Simulation summary

Formula; Symmetry; System; Method; Result
Ta₂C; -; (101̄0)-oriented slab, ~8 Å thick, outermost Ta replaced by Nb; PBE; "mean distance to the closest neighbouring atom 2.152 Å; thickness d from the bottommost to the topmost atom 6.750 Å; nearest-neighbour distance from a substitution site to the rest of the slab 2.102 Å"
HfMoP2; Imm2; (010) surface, 5.1 Å film; PBE; "mean distance to the closest neighbouring atom 2.449 Å; geometric slab thickness excluding atomic radii 3.473 Å; shortest interatomic contact 2.398 Å"
SrFe2O3; Cmmm; (100) surface, 3.8 Å film; PBEsol; "mean distance to the closest neighbouring atom 1.988 Å; geometric slab thickness excluding atomic radii 2.093 Å; shortest interatomic contact 1.875 Å"
Pt₄O₄SeS₃; P3m1; freestanding sheet, 2-layer; rVV10; "mean distance to the closest neighbouring atom 2.254 Å; thickness d from the bottommost to the topmost atom 6.979 Å; average layer spacing d_avg 4.529 Å"
δ-TiN(001) slab; -; t_film = 16.8 Å; PBEsol; "mean distance to the closest neighbouring atom 2.073 Å; geometric slab thickness excluding atomic radii 14.86 Å; shortest interatomic contact 1.983 Å"
ordered W₀.₂₅Mo₀.₇₅(010) slab; Immm; t_film = 8.9 Å; PBEsol; "mean distance to the closest neighbouring atom 2.646 Å; geometric slab thickness excluding atomic radii 6.509 Å; shortest interatomic contact 2.642 Å"
PdNiGe₂(100) slab; Pmn2₁; t_film = 3.5 Å; PBEsol; "mean distance to the closest neighbouring atom 2.438 Å; geometric slab thickness excluding atomic radii 2.678 Å; shortest interatomic contact 2.438 Å"
Ni₂Ga₃(0001) slab; P3̄m1; t_film = 9.8 Å; PBE; "mean distance to the closest neighbouring atom 2.446 Å; geometric slab thickness excluding atomic radii 8.333 Å; shortest interatomic contact 2.427 Å"
HfZr₂N₃(101̄0) slab; P3̄m1; t_film = 5.6 Å; PBE; "mean distance to the closest neighbouring atom 2.085 Å; geometric slab thickness excluding atomic radii 4.259 Å; shortest interatomic contact 2.038 Å"
CaCd₂Sb₂(101̄1) slab; P3̄m1; t_film = 14.2 Å; PBEsol; "mean distance to the closest neighbouring atom 2.881 Å; geometric slab thickness excluding atomic radii 14.23 Å; shortest interatomic contact 2.770 Å"
GaN; -; (110)-oriented slab, ~8 Å thick, outermost Ga replaced by In; PBE; "mean distance to the closest neighbouring atom 1.983 Å; thickness d from the bottommost to the topmost atom 6.871 Å; nearest-neighbour distance from a substitution site to the rest of the slab 2.073 Å"
Cu2InAlO4; P-3m1; (11-20) surface, 7.7 Å film; PBEsol; "mean distance to the closest neighbouring atom 1.871 Å; geometric slab thickness excluding atomic radii 6.624 Å; shortest interatomic contact 1.790 Å"
Ni₃Sn(0001) slab; P6₃/mmc; t_film = 4.2 Å; PBEsol; "mean distance to the closest neighbouring atom 2.470 Å; geometric slab thickness excluding atomic radii 2.575 Å; shortest interatomic contact 2.414 Å"
B2 CoFe; Pm-3m; (110) surface, 8.0 Å film; PBE; "mean distance to the closest neighbouring atom 2.419 Å; geometric slab thickness excluding atomic radii 6.069 Å; shortest interatomic contact 2.372 Å"
ZrSi; -; (010)-oriented slab, ~8 Å thick, outermost Si replaced by Al; PBE; "mean distance to the closest neighbouring atom 2.623 Å; thickness d from the bottommost to the topmost atom 6.202 Å; nearest-neighbour distance from a substitution site to the rest of the slab 2.602 Å"
beta-GaSe; P63/mmc; sheet, 1 layer; PBE+D3(BJ); "mean distance to the closest neighbouring atom 2.461 Å; thickness d from the bottommost to the topmost atom 4.817 Å; cell length a 3.767 Å"
B2 LuAu(110) slab; -; t_film = 14.8 Å; r²SCAN; "mean distance to the closest neighbouring atom 2.963 Å; geometric slab thickness excluding atomic radii 12.43 Å; shortest interatomic contact 2.910 Å"
InTe(001) slab; Fm3̄m; t_film = 18.5 Å; PBEsol; "mean distance to the closest neighbouring atom 3.041 Å; geometric slab thickness excluding atomic radii 16.07 Å; shortest interatomic contact 2.981 Å"
Sn₂CGe(112̄0) slab; R3m; t_film = 7.7 Å; LDA; "mean distance to the closest neighbouring atom 2.252 Å; geometric slab thickness excluding atomic radii 7.244 Å; shortest interatomic contact 2.090 Å"
zinc-blende AlP(110) slab; F4̄3m; t_film = 5.8 Å; PBEsol; "mean distance to the closest neighbouring atom 2.342 Å; geometric slab thickness excluding atomic radii 4.243 Å; shortest interatomic contact 2.324 Å"
NiAs-type CrTe; P63/mmc; (10-10) surface, 7.0 Å film; PBEsol; "mean distance to the closest neighbouring atom 2.768 Å; geometric slab thickness excluding atomic radii 5.917 Å; shortest interatomic contact 2.763 Å"
LaNi₂Ge₂(100) slab; I4/mmm; t_film = 8.3 Å; PBEsol; "mean distance to the closest neighbouring atom 2.447 Å; geometric slab thickness excluding atomic radii 6.598 Å; shortest interatomic contact 2.314 Å"
cotunnite PbF₂(001) slab; -; t_film = 15.7 Å; PBE; "mean distance to the closest neighbouring atom 2.408 Å; geometric slab thickness excluding atomic radii 13.83 Å; shortest interatomic contact 2.277 Å"
rock-salt NaBr; Fm-3m; (110) surface, 8.5 Å film; PBE; "mean distance to the closest neighbouring atom 2.886 Å; geometric slab thickness excluding atomic radii 6.498 Å; shortest interatomic contact 2.861 Å"